Calculated properties

With rev-vdW-DF2, we obtain for triclinic Ta8MnMo in P-1, no. 2 (pressure: 2.5 GPa) a density of states within about 0.2 eV of the Fermi level of 0.898 states/eV per atom.

Calculations on tetragonal Ta4GeSi in I422, no. 97 with PET-OMat-S (machine-learned potential) yield a bulk modulus of 208 GPa.

Calculations on hexagonal titanium monoxide in P-62m, no. 189 (biaxially strained by -2.4% in the (10-10) plane) with DFT (PBEsol) yield a lowest optical phonon at the zone centre (negative if imaginary) of 259.5 cm⁻¹.

With EAM (force field), we obtain for tetragonal Zr8Co2NiPd in P422, no. 89 (remark: without LO-TO splitting) a highest zone-center phonon of 259 cm⁻¹.

With DFT (PBEsol), we obtain for orthorhombic VPd2Zn in Fmmm, no. 69 a formation energy of -0.32 eV per atom.

With PET-OMat-S (machine-learned potential), we obtain for tetragonal TaMoGa in I4mm, no. 107 a bulk modulus of 181 GPa.

With RPA@r2SCAN, we obtain for rock-salt tin monotelluride in Fm-3m, no. 225 (remark: doubtful: it includes the strain energy of another functional's geometry) a formation energy of -0.26 eV per atom. As measured, it has a formation enthalpy of -61.3 kJ/mol, or -0.318 eV/atom (298 K).

With DFT-LDA, we obtain for rhombohedral ReAgF6 in R-3, no. 148 a magnetic moment of 0.25 μB per atom.

With PET-OMAD-S+D3(BJ) (machine-learned potential), we obtain for Ga4NP2As in I-42m (remark: without LO-TO splitting) a highest zone-center phonon of 551 cm⁻¹.

With hybrid DFT (HSE06), we obtain for Na2PbSnCl6 in R3 a calculated smallest direct gap of 4.259 eV and a hole mass (harmonic mean over directions) of 1.150 m_e.

With r2SCAN+rVV10, we obtain for tetragonal MnBeZn2O4 in I-42m, no. 121 (-1.6% [110] uniaxial strain) a largest spin moment on one atom of 4.153 μB, an energy relative to the unstrained cell of 1.170 meV/atom and a uniaxial stress, positive in tension of -2.229 GPa.

Calculations on tetragonal ScNb2Zn in P4/mmm, no. 123 with DFT (PBEsol) (remark: doubtful: the cell is unstable against strain in DFT) yield an elastic constant C11 of 133.2 GPa, an elastic constant C12 of 153.6 GPa, an elastic constant C13 of 105.8 GPa, an elastic constant C33 of 146.2 GPa and an elastic constant C44 of 70.26 GPa.

Calculations on tetragonal BaLaCuO4 in I4mm, no. 107 with r2SCAN+D4 yield a formation energy of -2.45 eV per atom.

Calculations on orthorhombic BaTl2Te4 in Cccm, no. 66 with PET-OMAD-S (machine-learned potential) yield a bulk modulus of 21 GPa.

With DFT (PBEsol), we obtain for tetragonal Ru2Pd4NiPtGe4 in I-42m, no. 121 a density of states within about 0.4 eV of the Fermi level of 0.762 states/eV per atom, a shear modulus (Hill average) of 33.67 GPa, a Young's modulus (Hill average) of 95.09 GPa, a highest zone-centre vibration of the computed cell of 302.8 cm⁻¹, a Poisson's ratio (Hill average) of 0.412 and a longitudinal speed of sound in a polycrystal of 4.530 km/s.

Calculations on orthorhombic K2Na2Mg3ZnP4 in Fmm2, no. 42 with hybrid DFT (HSE06) yield a longitudinal speed of sound in a polycrystal of 4.975 km/s, a transverse speed of sound in a polycrystal of 2.879 km/s and an elastic Debye temperature of 335.6 K.

With DFT-LDA, we obtain for 1T-SnSe2 in P-3m1 (remark: without LO-TO splitting) a highest zone-center phonon of 242 cm⁻¹.

With mBEEF, we obtain for KLiPdCl6 in P312 (remark: doubtful) an electron effective mass of 4.31 electron masses.

Calculations on tetragonal zinc aluminum selenide in P-42m, no. 111 (-0.75% [110] uniaxial strain) with EV93 yield a mean electronic relative permittivity of 5.756 and a long-wavelength refractive index (mean over directions) of 2.399.

Calculations on hexagonal SrCuAs in P-6m2, no. 187 with DFT (r2SCAN) yield a lattice constant a of 4.209 Å, a lattice constant c of 4.387 Å, a density of 5.577 g/cm³, a mean distance to the nearest neighbour of 2.712 Å and a mean distance from Cu to its 3 nearest neighbours of 2.430 Å.

With AM05, we obtain for tetragonal Pt2Au in I4/mmm, no. 139 a formation energy of 0.05 eV per atom.

With DFT (r2SCAN), we obtain for tetragonal TiRhCu2 in I4/mmm, no. 139 a formation energy of -0.42 eV per atom.

With DFT (r2SCAN), we obtain for tetragonal LaMnGe in P4/nmm, no. 129 (remark: doubtful: it relaxed to a cell whose proportions differ from the given one's by over 8%) a volume of 23.1 Å³ per atom.

With PET-MAD-S 1.6 (machine-learned potential), we obtain for tetragonal SnGeSe4 in P-42c, no. 112 a volume of 29.3 Å³ per atom.

Calculations on rhombohedral InZnAsO in R-3m, no. 166 with SevenNet-0 (machine-learned potential) (remark: without LO-TO splitting) yield a highest zone-center phonon of 427 cm⁻¹.

With DFT (r2SCAN), we obtain for wurtzite GaN in P63mc (+1.2% uniaxial strain along [11-20]) an energy relative to the unstrained cell of 1.431 meV/atom and a uniaxial stress, positive in tension of 3.461 GPa.

Calculations on tetragonal magnesium boron nitride in P4/mmm, no. 123 with AM05 (remark: doubtful: the gap is so narrow that the bands may be inverted) yield a hole mass (harmonic mean over directions) of 1.028 m_e.

With vdW-DF3-opt2, we obtain for orthorhombic YRhAuAg in Pmmm, no. 47 a volume of 18.0 Å³ per atom.

Calculations on tetragonal Sr4NiPtZn2N2 in I4/mmm, no. 139 with DFT (r2SCAN) yield a volume of 21.8 Å³ per atom.

Calculations on Cu2CrO2 in P-3m1 with DFT (r2SCAN) (remark: not the ground state) yield a density of states within about 0.2 eV of the Fermi level of 0.305 states/eV per atom, a spin polarisation near the Fermi level of 71.16 % and a largest spin moment on one atom of 2.459 μB.

With rMS-RPBEl, we obtain for triclinic MgPbSeS in P1, no. 1 a calculated band gap of 1.86 eV.

Calculations on cubic Ba2LuPO6 in Fm-3m, no. 225 ((001) biaxial strain, ε∥ = +1.6%, ε⊥ = 0) with PBEsol+D3(BJ) yield a calculated smallest direct gap of 4.250 eV.